First-principles data

- Sn2Ni3 (space group R-3m, rhombohedral): HISS density of states within about 0.2 eV of the Fermi energy 0.383 states/eV per atom
- Pd2Sc2Ge3 (space group Cmcm, orthorhombic), (110) surface plane, thickness t = 7.8 Å: HSE density of states within about 0.2 eV of the Fermi energy 0.431 states/eV per atom
- Ni3Ru4 (space group C2/m, monoclinic): LDA density of states within about 0.2 eV of the Fermi energy 1.117 states/eV per atom
- Ca2Pt2In (space group C2/c): GGA-PBEsol density of states within about 0.2 eV of the Fermi energy 0.374 states/eV per atom
- Sc4CN (space group C2/m, monoclinic): GGA-PBEsol density of states within about 0.2 eV of the Fermi energy 0.630 states/eV per atom, polycrystalline shear modulus in the Voigt-Reuss-Hill approximation 58.82 GPa, VRH Young's modulus 146.8 GPa, Voigt-Reuss-Hill Poisson ratio ν_VRH 0.248, speed of sound (longitudinal, polycrystalline) 7.080 km/s, polycrystalline transverse sound velocity 4.099 km/s
- Zn3AuCa, (100) thin film, thickness ~8 Å, Pt replacing the outermost Au atoms: HSE (remark: doubtful) density of states within about 0.2 eV of the Fermi energy 0.257 states/eV per atom
- 1T'-WTe2 (space group P21/m, monoclinic), 2D sheet, N = 3 layers: r2SCAN+rVV10 density of states within about 0.2 eV of the Fermi energy 0.153 states/eV per atom
- Nb4HfN5 (space group I4/m, tetragonal), (100) surface plane, thickness t = 10.5 Å: r2SCAN+SOC density of states within about 0.2 eV of the Fermi energy 0.356 states/eV per atom
- ZnPt2ScSr (space group I-4m2, tetragonal), (100) surface plane, thickness t = 6.3 Å: r²SCAN density of states within about 0.2 eV of the Fermi energy 0.452 states/eV per atom
- AgRh2Si (space group P4/mmm, tetragonal), (110) surface plane, thickness t = 4.0 Å: r²SCAN density of states within about 0.2 eV of the Fermi energy 0.877 states/eV per atom
- Zn7Ag5La (space group C2, monoclinic), (100) surface plane, thickness t = 9.1 Å: LDA density of states within about 0.2 eV of the Fermi energy 0.387 states/eV per atom
- BiZr2Sc (space group Cmcm, orthorhombic): LDA density of states within about 0.2 eV of the Fermi energy 0.955 states/eV per atom